Calculated properties

When a (001)-oriented surface of BaOsSi (barium osmium silicide) (P4/nmm, no. 129) is calculated with PBE, the work function is 2.11 eV. When ZnBe2O3 (zinc beryllium oxide) (Cmc21, no. 36) is calculated with r²SCAN, the volume is 8.2 Å³ per atom. We ran r2SCAN+rVV10 on PbTi2O6 (lead titanium oxide) (P-31m, no. 162) and found that its volume is 11.3 Å³ per atom. We ran r²SCAN on CuGa2AsS2 (I-4m2, no. 119) and found that its computed band gap is 0.40 eV. We ran r²SCAN on cubic YOF (F-43m, no. 216) and found that its net magnetic moment is 0.00 μB per atom. When the Mn-Au compound MnAu4 (I4/m, no. 87) is calculated with r²SCAN, the net magnetic moment is 0.87 μB per atom. Experimentally, it has a saturation moment per atom of 0.83 μB (Ni4Mo type, 0 K, ordered state). When Cs3BN2 (I4/mmm, no. 139) is calculated with HSE06, the computed band gap is 2.45 eV. When WS2:Ta (N_Ta = 10^20.6 cm⁻³, T_growth = 900 °C, anion share = 0.6) is calculated with VASP (PBEsol with hybrid band edges), the log10 of the holes per cm³ is 20.60 and the supersaturation is 0.128 eV. We ran our DFT code (PBEsol) on Si: the Si(001) surface with 3 O and 3 H added, structure 80bcea and found that its energy from the start is -2.99 eV. When Nd2Cu2Cd (P4/mbm) is calculated with r²SCAN, the formation energy is -0.26 eV per atom. When Li3AlSe3 (lithium aluminum selenide) (P1, no. 1) is calculated with r²SCAN, the volume is 21.1 Å³ per atom. When PON (I-4m2, no. 119) is calculated with r²SCAN, the electronic permittivity behind the polarons is 2.87, the static permittivity behind the polarons is 5.7 and the mean energy of the longitudinal polar phonons is 117 meV. When the La-Ir-Sn compound LaIrSn (Pnma, no. 62) is calculated with r²SCAN, the volume is 23.3 Å³ per atom. When CuAlBr4 (copper aluminum bromide) (P-42c, no. 112) is calculated with r²SCAN, the density is 3.88 g/cm³, the energy above competing phases is -28 meV/atom and the cohesive energy is 3.12 eV/atom. When orthorhombic perovskite CsCaI3 is calculated with r²SCAN, the density is 3.98 g/cm³, the energy above competing phases is 9 meV/atom and the cohesive energy is 3.16 eV/atom. Experimentally, it has a density of 4.1 g/cm³ (single crystal). When AlN: AlN with 1 C, 1 Si and 2 H added, and 1 Al and 1 N removed, structure 1dfdd0 is calculated with our DFT code (PBEsol), the energy from the start is -1.00 eV. We ran VASP (PBEsol with hybrid band edges) on WSe2 grown in a hydrogen ambient (10^−0.5 bar, 675 °C, anion share 0.6) with Nb at a doping level of 10^20 cm⁻³ and given a post-growth anneal at 650 °C and found that its log10 of the holes per cm³ is 19.28, its acceptor level is 0.139 eV and its supersaturation is -0.290 eV. When the (111) CsCl-type MgPd surface is calculated with r²SCAN, the surface energy is 1.41 J/m². When K2ZnGeS4 (I-4, no. 82) is calculated with r2SCAN+rVV10, the density is 2.92 g/cm³, the energy above competing phases is 23 meV/atom and the cohesive energy is 3.54 eV/atom. We ran HSE06 on Th3O2N2Se (R-3m) and found that its computed band gap is 3.07 eV. We ran r²SCAN on NdMnSbO (P4/nmm) and found that its density is 6.68 g/cm³ and its energy above competing phases is -85 meV/atom. When +1.4%-strained Ga3InAs4 is calculated with golden rule with model ε(q) on k·p from HSE with spin-orbit coupling, exact exchange interpolated by composition, the log10 of the direct electron Auger coefficient Cn is -30.43 cm⁶/s and the log10 of the direct hole Auger coefficient Cp is -28.08 cm⁶/s. We ran PBE on a (001)-oriented surface of CsCaPd4As4 (cesium calcium palladium arsenide) (P4/mmm, no. 123) (a different cut) and found that its surface energy is 0.39 J/m². We ran r2SCAN+rVV10 on KSiHS (P21/m, no. 11) and found that its formation energy is -0.76 eV per atom.